Calculated properties

formula; system; theory; remark; result
dissociation of adsorbed acac into adsorbed CH3C(O)CHC(CH2)O and H on Ru(0001); acac: acetylacetonate; RPBE//rev-vdW-DF2; -; reaction barrier measured from the adsorbed reactant 0.34 eV
corundum (Al2O3); Ir_{i}, charge -1, atom: Ir with 3 O at 1.99 to 2.41 Å and 3 Al at 2.20 to 2.29 Å, part of the defect; PBEsol ΔSCF on r²SCAN geometries; "such values missed their lab check, which had only other elements; the frozen core may make Ir's shifts too large"; Ir 4f core-level shift with respect to Ir_Al in the 0 charge state -3.56 eV
non-crystalline InGaZnO4 formed by cooling at 270 kelvin per picosecond; "Ga atom (bonded to 4 O; 3.03 Å from the defect) at interstitial H (charge -1; as a hydroxyl; nearest metals Ga at 2.5 Å, Zn at 2.6 Å, Ga at 2.6 Å, In at 2.8 Å and Ga at 3.0 Å)"; LAK on r²SCAN geometries; "such values missed their lab check; a learned potential made the glass; metals trap two of the electrons, and in HSE06 such forms are almost never as stable as charge +1; includes a lasting rearrangement of the glass"; gallium-71 quadrupolar coupling C_Q 20.7 MHz
intermediate of the gas-phase ligand exchange Rh(CH2CHCHCH2)Cp + AlH3 → RhH(CH2CHCHCH2) + AlH2Cp; singlet, with both the old and the new bonds; ωB97X-D3(BJ); -; "Rh-C bond length (bond that breaks during the reaction) 2.49 Å; Rh-C MBO (bond broken on reaction) 0.50; Al-H bond length (bond that breaks during the reaction) 1.79 Å; Al-H MBO (bond broken on reaction) 0.51; Rh-H internuclear distance for the bond formed in going from reactants to products 1.71 Å; Rh–H Mayer BO (bond made in the reaction) 0.43"